Computed values

Ag2GeO4 (Fddd) was studied in DFT (r2SCAN), where its number of 4d electrons per silver atom in filled states equals 9.4, its barycentre of the filled part of the Ag 4d band referenced to the valence band edge Ev equals -3.15 eV, its number of 4s electrons per germanium atom in filled states equals 0.5, its barycentre of the filled part of the Ge 4s band referenced to the valence band edge Ev equals -7.72 eV, its number of 4p electrons per germanium atom in filled states equals 1.0 and its barycentre of the filled part of the Ge 4p band referenced to the valence band edge Ev equals -4.74 eV.
SrPb3 (Pm-3m) was studied in DFT (r2SCAN), where its D(EF) equals 0.25 per eV per atom.
Within r2SCAN+rVV10, C13H11Cl3O2S4Zn (P-1) is found to have a number of 3d electrons per zinc atom in filled states of 10, a barycentre of the filled part of the Zn 3d band referenced to the valence band edge Ev of -5.57 eV, a number of 1s electrons per hydrogen atom in filled states of 0.6, a barycentre of the filled part of the H 1s band referenced to the valence band edge Ev of -6.09 eV, a number of 2p electrons per carbon atom in filled states of 2.7 and a barycentre of the filled part of the C 2p band referenced to the valence band edge Ev of -5.67 eV.
C17H16ClNO2 (P-1) was studied in hybrid DFT (HSE06), where its calculated smallest direct band-gap energy Eg,dir equals 3.66 eV and its calculated SOC-corrected band gap equals 3.63 eV.